| Crystal | System | Theory | Remark | Principal ¹¹⁹Sn hyperfine value (smallest in size) [MHz] | Principal ¹¹⁹Sn hyperfine value (middle in size) [MHz] | Principal ¹¹⁹Sn hyperfine value (largest in size) [MHz] |
|---|---|---|---|---|---|---|
| diamond-cubic germanium | tin–hydrogen defect pair (Sn$_{Ge}$–H$_{i}$), at the measured lattice, charge 0, spin 1/2, about C3v symmetry, nucleus: Sn with 4 Ge at 2.60 to 2.84 Å, part of the defect and with the most spin | HSE | this charge is never the stable one; sensitive to the k-mesh; rough, as it's sensitive to the k-mesh; the isotropic part lacks core polarization | -1868 | -1868 | -2625 |